* ScAlBr6 (space group Fm-3m), in the ScGaBr6 lattice: DD-r2SCANH theoretical direct band gap 3.318 eV
* LaZn4 (space group Cmcm): vdW-DF density of states within about 0.2 eV of the Fermi energy 0.620 states/eV per atom
* CoPtPdCu (space group P4mm), collinear up-up-down state: LDA (VWN) theoretical band gap 0.00 eV
* coesite (silica), (100) plane strained biaxially by +1%: mBJ mh* (harmonic average over directions) 5.023 m₀
* CrPt9Au2 (space group P4/mmm): MS1 (remark: doubtful: it includes the strain energy of another functional's geometry) heat of formation -0.08 eV per atom
* MgCdHg2Se4 (space group I-42m), (110) plane strained biaxially by +3%: DFT (r2SCAN) energy difference ΔE with respect to the unstrained lattice 11.89 meV atom⁻¹, ⟨σ∥⟩ (tension positive) 2.271 GPa
* Zr2Ti2MoC4 (space group Cm), (001) plane strained biaxially by -3%: PET-MAD-S 1.6 (machine-learned potential) mean atomic volume 11.9 Å³/atom
* titanium disulfide, nanosheet, in the HfS2 lattice: rev-vdW-DF2 ionization potential 6.53 eV
* MoRuCoSi3 (space group Pmm2): M11-L density of states within about 0.2 eV of the Fermi energy 0.410 states/eV per atom
* Cs2AuRhF6 (space group Fm-3m): DD-r2SCANH strong optical absorption onset E_onset at 10 μm⁻¹ 4.577 eV, R at 589 nm 8.285 %, refractive index at 589 nm 1.808, k (589 nm) 0.000, refractive index at 193 nm 1.033, k (193 nm) 0.639
* Rb2K2ZnP2 (space group R-3m), +3.6% axial strain along [1-100] at fixed cross-section: DFT (r2SCAN) energy difference ΔE with respect to the unstrained lattice 3.863 meV atom⁻¹, σ_uniaxial (tensile > 0) 0.968 GPa
* UAl3 (space group Pm-3m), +0.75% uniaxial strain along [001]: SevenNet-0 (machine-learned potential) (remark: not the ground state; without LO-TO splitting) highest phonon wavenumber at q = 0 (without LO–TO splitting) 236 cm-1
* Co2Ga2Ge (space group P-3m1), (0001) plane strained biaxially by +2%: N12 mean atomic volume 13.5 Å³/atom
* Sc6Ni2Ru3 (space group Immm): SOGGA density of states within about 0.4 eV of the Fermi energy 0.537 states/eV per atom
* LaAuAl (space group P-6m2): SevenNet-0 (machine-learned potential) B0 61 GPa
* V2Pt3 (space group Cmcm): DFT (PBEsol) heat of formation -0.53 eV per atom
* indium oxide (space group C2/m): DFT (PBEsol) effective mass of electrons 0.12 m₀ [expt.: In2O3 (cubic, Ia-3): electron mass = 0.3 m_e]
* NbW3S7Te (space group P3m1): vdW-DF2 density of states within about 0.4 eV of the Fermi energy 0.220 states/eV per atom
* Sc2AgZn (space group Pmma), (001) plane strained biaxially by +0.5%: DFT (PBEsol) density of states within about 0.2 eV of the Fermi energy 0.862 states/eV per atom, energy difference ΔE with respect to the unstrained lattice 0.461 meV atom⁻¹, ⟨σ∥⟩ (tension positive) 0.689 GPa
* VRh8 (space group I4/mmm): r2SCAN+D3(BJ) heat of formation -0.19 eV per atom
* nickel germanide (space group P213), under uniaxial strain of -1% in the [111] direction: DFT (PBEsol) (remark: doubtful: the average over energy may be far from the value at the Fermi level itself, and can even change the other way) density of states within about 0.2 eV of the Fermi energy 0.409 states/eV per atom
* Ca2Ni3 (space group P-3m1): DFT (PBEsol) second-order elastic constant C33 49.75 GPa, second-order elastic constant C44 8.65 GPa, Poisson's ratio (Hill) 0.273
* Hg2Cd4S3Se3 (space group P3m1), (0001) plane strained biaxially by +1.6%: hybrid DFT (HSE06) theoretical band gap 0.96 eV
* HfTiNbGe (space group P4mm): hybrid DFT (HSE06) (remark: without LO-TO splitting) highest phonon wavenumber at q = 0 (without LO–TO splitting) 262 cm-1
* Fe5Co2Ni (space group Cmm2), under uniaxial strain of +1% in the [100] direction: DFT (r2SCAN) density of states within about 0.2 eV of the Fermi energy 0.658 states/eV per atom, spin polarisation near the Fermi level -60.10 %, maximum site-projected spin moment 2.732 Bohr magnetons
* W2Si3Ge (space group Amm2), under uniaxial strain of +1.2% in the [100] direction: PET-OMAD-S (machine-learned potential) energy difference ΔE with respect to the unstrained lattice 2.453 meV atom⁻¹, σ_uniaxial (tensile > 0) 4.708 GPa
* nitrogen (space group Immm), at 1.5 GPa: HSE06+D3 (remark: doubtful: two programs disagree under rev-vdW-DF2) lattice constant a 3.420 Å, b lattice parameter 4.415 Å, c 4.619 Å, dilatation ΔV/V -18.05 %
* B2PN (space group Pm): B3PW91 (remark: doubtful: it includes the strain energy of another functional's geometry) ΔE vs. Amm2 order 6.874 meV atom⁻¹
* krypton (space group Fm-3m), at 1.5 GPa: DFT (LDA) (remark: doubtful) mh* (harmonic average over directions) 1.478 m₀
* CuIn3Sb2Se2 (space group P-4m2), in the CuIn3Sb2Te2 lattice: hybrid DFT (HSE06) theoretical band gap 0.00 eV
* NbMn8Co3 (space group P3m1): DFT (PBEsol) second-order elastic constant C13 186.1 GPa, second-order elastic constant C33 409.1 GPa, second-order elastic constant C44 102.0 GPa, maximum site-projected spin moment 1.329 Bohr magnetons, Poisson's ratio (Hill) 0.319, longitudinal sound speed in the polycrystalline material 6.835 km/s
* Ti5Mo4 (space group P-3m1): PET-OMat-S (machine-learned potential) G_Hill 23.00 GPa, Hill-averaged Young's modulus 65.63 GPa, second-order elastic constant C11 182.0 GPa, second-order elastic constant C12 133.7 GPa, second-order elastic constant C13 128.2 GPa, second-order elastic constant C33 194.4 GPa